Computed values

r2SCAN predicts that F hopping between interstitial positions in hexagonal Os (P63/mmc) (highest-energy TS for 3D migration, F neighbors: 4 Os) has a lower local-mode energy ħω_⊥ of fluorine transverse to the path (frozen host) of 76 meV and a higher vibrational energy ħω of F perpendicular to the migration path (host atoms fixed) of 84 meV.
r2SCAN predicts that interstitial F in Mo2C (Pbcn) (most stable site, F next to 3 Mo and 1 C) has a F vibrational energy ħω (lowest of three modes, frozen host lattice) of 12 meV, an energy quantum of the second-highest of the three localised fluorine vibrations with the host held fixed of 17 meV and a ħω_max of the three F modes (fixed host) of 78 meV.
r2SCAN gives F at an interstitial site (F_i) in cubic HfC (Fm-3m) (lowest-energy site, F kicks out C and occupies its site, F coordinated by 6 Hf and 1 C, host C displaced off-lattice) a F vibrational energy ħω (lowest of three modes, frozen host lattice) of 33 meV, an energy quantum of the second-highest of the three localised fluorine vibrations with the host held fixed of 33 meV and a ħω_max of the three F modes (fixed host) of 42 meV.
r2SCAN gives the V_C–F complex in hexagonal Ta2AlC (P63/mmc) (F coordinated by 3 Ta and 3 Al) a F vibrational energy ħω (lowest of three modes, frozen host lattice) of 38 meV, an energy quantum of the second-highest of the three localised fluorine vibrations with the host held fixed of 53 meV and a ħω_max of the three F modes (fixed host) of 53 meV.